First-principles data

Compound & Space group & System & Theory & Density of states within about 0.4 eV of the Fermi level [states/eV per atom] \\
\hline
ZnPt$_6$Sb & Fm$\bar{3}$m & - & r2SCAN & 0.531 \\
AlGa$_3$Zn$_4$Ca$_2$ & C222 & point defect $\mathrm{Pb_{Ga}}$ (5-fold site), 1 out of 9 & HSEsol & 0.275 \\